Simulation summary

formula, space group, system, lab value, functional, remark, result
La3Ac, Pm-3m, -, -, PET-OMat-S (machine-learned potential), -, bulk modulus 21 GPa
(100)-oriented rutile vanadium(IV) oxide surface, P4_2/mnm, 4.6 Å thin film, VO2 (P21/c): work function 4.81 eV, DFT-PBE, -, work function 5.53 eV
(11-20)-oriented CuPt-ordered In0.5Ga0.5Sb surface, R3m, 6.7 Å thin film, -, DFT (LDA), -, work function 4.75 eV
ordered AlP0.5Sb0.5, P3m1, -, -, DFT-PBEsol, -, lattice constant a 4.092 angstrom; lattice parameter c 6.764 angstrom; density 3.500 g/cm³; mean NN distance 2.451 angstrom; minimum atomic pair distance r_min 2.381 angstrom
Si2GeO6, C2, -, -, DFT-r2SCAN, doubtful: it includes the strain energy of another functional's geometry, SiO2–GeO2 mixing energy (P3221 endmembers as reference) 10.45 meV/atom
(110)-oriented CoAgAl2 surface, P4/mmm, 6.0 Å thin film, -, DFT-PBEsol, -, γ_surf 1.67 J/m^2
B2CTe, P3m1, -, -, DFT (LDA), -, V/N 12.2 Å3/atom
(010)-oriented tantalum(V) oxide surface, Pmmn, 19.7 Å thin film, Ta2O5 (phase not stated): electron affinity 3.3 eV, DFT-r2SCAN, -, electron affinity (EA) 4.50 eV
Na4BaSrCd2Sb4, Pm, -, -, DFT-PBEsol, -, V/N 29.6 Å3/atom
TiGeSi, Fdd2, -, -, CHGNet 0.3.0 (machine-learned potential), -, V/N 15.2 Å3/atom
(010)-oriented aluminium oxide surface, Pnnm, 19.4 Å thin film, -, DFT-PBEsol, -, IP 7.44 eV
ordered AlP0.5As0.5, P-4m2, -, -, DFT-HSE06, -, calculated max. energy gap near E_F 2.175 eV; calculated highest occupied to lowest unoccupied eigenvalue gap 2.175 eV
scandium orthotantalate, I-4m2, "N_O (next to 1 Sc and 2 Ta), 1 of 20 replaced", -, DFT-PBEsol, -, calculated max. energy gap near E_F 1.503 eV; calculated highest occupied to lowest unoccupied eigenvalue gap 0.545 eV
3R-gallium monoselenide, -, -, "a = 3.755, c = 23.92 Å (γ); GaSe (hexagonal, P63/mmc): density 5.03 g/cm³", PBE+D3(BJ), -, lattice constant a 3.773 angstrom; lattice parameter c 23.76 angstrom; density 5.056 g/cm³; mean NN distance 2.460 angstrom; mean interlayer d-spacing 7.920 angstrom
(010)-oriented CoNiRu surface, Imm2, 3.5 Å thin film, -, DFT (LDA), -, "near-Fermi-level density of states (DOS, window half-width ≈ 0.2 eV) 2.407 states/eV per atom"
(10-10)-oriented Zr2TiN3 surface, P-3m1, 5.5 Å thin film, -, DFT-PBE, -, work function 2.99 eV